Computed values

tetragonal Sr2Cu2GeSi in P4mm, no. 99
functional: revTPSS
N(E) within ~0.2 eV of E_F: 0.486 states/eV per atom